First-principles data

Q: What does DFT (r2SCAN) give for ordered K0.5Na0.5PdP2 (#2)?
A: The magnetic moment is 0.0 μB/atom.

Q: What does r2SCAN+rVV10 give for BaY4Ga5 (#63) (remark: the magnetic order is undecided)?
A: The magnetic moment is 0.1 μB/atom.

Q: What does HSE06+D3 give for Li4BaAs2 (#166)?
A: The magnetic moment is 0.0 μB/atom.

Q: What does hybrid DFT (HSE06) give for YCu2ScTe2Se2 (#11)?
A: The magnetic moment is 0.0 μB/atom.

Task: estimate the DFT (r2SCAN) result for Sc4N3H3 (#12).
Answer: magnetic moment 0.0 μB/atom

Task: estimate the DFT (r2SCAN) result for ScIn2(BO3)3 (#15).
Answer: magnetic moment 0.0 μB/atom

Task: estimate the DFT (r2SCAN) result for CsScAu2Sb2 (#194).
Answer: magnetic moment 0.0 μB/atom

Q: What does r2SCAN+rVV10 give for Ca2IrCu (#160)?
A: The magnetic moment is 0.0 μB/atom.

Task: estimate the r2SCAN+rVV10 result for K3AsTe3 (P213).
Answer: magnetic moment 0.0 μB/atom

Task: estimate the DFT (r2SCAN) result for RbAgHfTe2S (#11).
Answer: magnetic moment 0.0 μB/atom

Task: estimate the DFT (r2SCAN) result for Na2LiSi3B3 (#193).
Answer: magnetic moment 0.0 μB/atom

Task: estimate the DFT (r2SCAN) result for ScPt9In4 (#194).
Answer: magnetic moment 0.0 μB/atom